Calculated properties

r2SCAN+rVV10 run on a 3-atom W cluster on graphene, lowest heaped or upright form finished: minimum intra-cluster W-W bond length = 2.31 Å, minimum distance to surface C atoms = 2.31 Å, Σq_Bader over the cluster atoms = 1.01 e, net spin magnetization of the cluster by Hirshfeld partitioning = 0.5 μ_B, cluster adhesion energy referenced to the unrelaxed gas-phase cluster in its supported shape (positive means bound) = 1.98 eV